trigonal CsGeBiBr₆(112̄0) surface in P312, trigonal, 3.6 Å thick film by r²SCAN -> electron affinity 3.66 eV
rhombohedral BSe (boron monoselenide) in R3̄m, rhombohedral, 2D sheet, 1 monolayer by LDA -> electron affinity 3.00 eV
ScSe₂, film, in (001) orientation,, ~10 Å thick, outermost Se replaced by Te by HSE -> electron affinity 3.60 eV
monoclinic ZrS₃ (zirconium trisulfide) in P2₁/m, monoclinic, 2D sheet, 1 monolayer by HSE06@PBE -> electron affinity 4.33 eV
tetragonal Sn₂CdBeAs₄(100) surface in I4̄, tetragonal, 11.6 Å thick film by r2SCAN+rVV10 -> electron affinity 4.05 eV
tetragonal MgRb₂Cl₂Br₂(001) surface in I4/mmm, tetragonal, 8.4 Å thick film by HSEsol -> electron affinity 1.28 eV
Bi2Sb2Ga2Te9 in C2/m, sheet, 2 layers by HISS (remark: doubtful: this k-mesh is coarse for a metal) -> electron affinity 4.68 eV
orthorhombic CaBa₂S₃(001) surface in Immm, orthorhombic, 13.0 Å thick film by r²SCAN -> electron affinity 1.19 eV